Simulation summary

zinc-blende GaP (F-43m), 300 K, relaxation-time approximation by PBEsol (partly with r2SCAN force constants) + Boltzmann transport (3- and 4-phonon and isotope scattering) => phonon frequency (below which 10% of the heat is carried) 0.68 THz, phonon frequency (below which 50% of the heat is carried) 2.0 THz, phonon frequency (below which 90% of the heat is carried) 3.4 THz
amorphous oxide of In and Ga in the atomic ratio 3:1, O atom (bonded to 3 In; 3.27 Å from the defect) at interstitial H (charge -1; as a hydroxyl; nearest metals In at 2.7 Å, In at 2.7 Å, In at 2.7 Å, Ga at 2.8 Å and In at 3.2 Å) by HSE06 on r2SCAN geometries (remark: such values missed their lab check; a learned potential made the glass; metals trap two of the electrons, and in HSE06 such forms are almost never as stable as charge +1; includes a lasting rearrangement of the glass) => quadrupole coupling C_Q of ¹⁷O -2.33 MHz
surface reaction RhCl(CO)_ads → RhCl_ads + CO_ads at the Al/Rh-terminated (110) surface of RhAl by r2SCAN+rVV10//rev-vdW-DF2 (remark: the same calculation in rev-vdW-DF2 missed its lab check) => activation barrier from the adsorbed reactant 0.84 eV
amorphous silicon oxycarbide with 9% C and no H (modelled as Si42C10O64), one HCl molecule, at one cell's bottleneck, in a ring of 10 Si, 1 C and 9 O atoms, centred 2.32 Å from the nearest atom of the undisturbed glass, closest contact H to O 1.65 Å by PBE0-D3(BJ) on r2SCAN+rVV10 geometries (remark: not checked against measurements; the glass is a bond-switching model; for the intact gas, which may also react with the glass; the top is approximate, as no saddle converged) => barrier to permeation (highest point of the easiest path through the glass, relative to the free gas) 0.63 eV, barrier to diffusion (highest point of the easiest path through the glass, relative to the lowest site) 1.12 eV
initially bare TiN(100), after adsorbing 16.8 Cl per nm², reaction 1/2 Cl2(g) → Cl(surface), 0.71 nm² cell by rev-vdW-DF2//r2SCAN+rVV10 (remark: not checked against measurements; a rebuilt layer, which a real surface needn't reach; the slab may be too thin) => mean reaction energy (from zero up to this coverage) -1.53 eV, mean reaction energy (from 11.2 per nm² up to this coverage) -1.00 eV
Au (Fm$\bar{3}$m, #225), Nb substituting for Au at the unstable stacking fault for 1/6[11$\bar{2}$] slip on (111) by PBEsol on r2SCAN geometries (remark: not checked against measurements) => segregation energy (on the site nearest the fault plane, negative if bound) 0.128 eV, segregation energy (on the lowest site near the fault, negative if bound) 0.010 eV
gas-phase dissociative electron attachment e⁻ + Mo(cod)(CO)3 → Mo(CO)3⁻ + cod, cod: 1,5-cyclooctadiene by ωB97M-V//ωB97X-D3(BJ) (remark: not checked against measurements) => thermochemical threshold energy at 0 K 1.23 eV
(CH3)3CN adsorbed on Mo(110) by rev-vdW-DF2 (remark: this method missed its lab check) => formation energy (against CH4(g), NH3(g) and H2(g)) 0.67 eV
GaInZnO$_4$ (R3m, #160), oxygen monovacancy (V_O), ordered model, O site with 1 Ga and 3 Zn neighbors, q = +2, defect density 1e20 cm⁻³, without phonon-carrier scattering, isotropic average by PBEsol (partly with r2SCAN force constants) + T-matrix and Boltzmann transport (remark: the same calculation in r2SCAN missed its lab check on dopants that give free carriers; the defect's scattering is probably a little low; the real, disordered material conducts heat much less well; a lower structure may have been missed; this charge state may not be the stable one) => lattice thermal conductivity at 300 K (free paths limited by boundaries to 20 nm) 4.48 W/(m K), lattice thermal conductivity at 300 K (free paths limited by boundaries to 100 nm) 7.18 W/(m K), lattice thermal conductivity at 300 K (free paths limited by boundaries to 1000 nm) 11.7 W/(m K)
clean W(110), bis(cyclopentadienyl)cobalt adsorbed, surface cell area 1.13 nm² by optB88-vdW//r2SCAN+rVV10 (remark: not checked against measurements; the adsorbed molecule has a nearly broken bond) => molecular adsorption energy (negative if bound) -3.64 eV
monoclinic ZrO2 (P21/c), Pd on Zr's site by DD-RSH-CAM => distance from the Pd atom to its nearest neighbour, O (charge -3) 2.10 Å, displacement of the Pd atom from the lattice site (charge -3) 0.73 Å, distance from the Pd atom to its nearest neighbour, O (charge -4) 1.95 Å, displacement of the Pd atom from the lattice site (charge -4) 1.28 Å
an isolated pair of neutral Ca and Zn atoms, lowest electronic state found by scalar-relativistic r2SCAN => highest occupied orbital energy (0.2 Å apart) -3.71 eV, highest occupied orbital energy (0.25 Å apart) -3.75 eV, highest occupied orbital energy (0.3 Å apart) -3.71 eV, highest occupied orbital energy (0.35 Å apart) -5.09 eV, highest occupied orbital energy (0.4 Å apart) -5.45 eV, highest occupied orbital energy (0.45 Å apart) -4.42 eV